Calculated properties

Compound  Symmetry  System  Theory  Remark  Result
sphalerite zinc selenide  -  Cl atom occupying a Se lattice site, charge +1, atom: Zn with 3 Se at 2.41 Å and 1 Cl at 2.63 Å, 2.6 Å from the defect  r²SCAN  -  Bader charge of Zn (ground state) 0.84 e; change in the Bader charge of Zn (from the perfect crystal) 0.04 e
rhodium aluminide (RhAl)  Pm3̄m, no. 221  Zn diffusion by exchange with a vacancy, on Rh's site, paired with a vacancy of Rh  r²SCAN  -  Bader charge of Zn (at the transition state) -0.64 e; magnetic moment of Zn (at the transition state) 0 μB; relaxation volume (at the transition state) 5.1 Å³; shortest Zn-Al distance (at the transition state) 2.60 Å; shortest Zn-Rh distance (at the transition state) 2.90 Å
beta-Ga2O3  C2/m  Ge on Ga's site next to Zn on Ga's site, charge 0, on the Ga site with 4 O at 1.84 to 1.87 Å, atom: Zn with 4 O at 1.90 to 1.97 Å, part of the defect  r²SCAN  -  Bader charge of Zn (ground state) 1.32 e
bare zinc-blende ZnS(110)  -  surface Zn atom (bonded to 3 S, and to O of the adsorbate; 0.3 Å below the adsorbate-free surface's top heavy atom) beside intact adsorbed acetylacetone (enol), coverage 0.82 per nm²  r2SCAN on r2SCAN+rVV10 geometries  -  Bader charge of Zn (ground state) 1.00 e; Bader charge of Zn (with the core hole, counting its charge) 1.50 e
zinc-blende GaAs  F-43m  Zn on Ga's site next to a vacancy of As, charge 0, atom: Zn with 3 As at 2.38 Å, part of the defect  r²SCAN  the vacancy's electrons may be shared out unevenly  Bader charge of Zn (ground state) 0.53 e
hydroxylated wurtzite ZnO(0001), with 5.6 bridging OH per nm²  -  surface Zn atom (bonded to 3 O, and to C of the adsorbate; 1.0 Å below the adsorbate-free surface's top heavy atom) beside reacted AlEt3 (split into C4H10Al (on O) and C2H5 (on Zn)), coverage 0.92 per nm²  r2SCAN on r2SCAN+rVV10 geometries  the slab has an unscreened polarization field; other products may be lower  Bader charge of Zn (ground state) 1.09 e; Bader charge of Zn (with the core hole, counting its charge) 1.67 e
Zn interstitial in a-GeO₂  -  charge +2, mean over cells  r²SCAN  a learned potential made the glass  Bader charge of Zn (at the transition state of migration) 1.38 e; net spin moment (at the transition state of migration) 0.0 μB; distance from Zn to its nearest atom (at the transition state of migration) 1.93 Å; strain energy of the glass (at the transition state of migration) 2.72 eV
wurtzite GaN  P63mc  Sc on Ga's site next to Zn on Ga's site, charge -1, atom: Zn with 4 N at 2.02 Å, part of the defect  r²SCAN  -  Bader charge of Zn (ground state) 1.09 e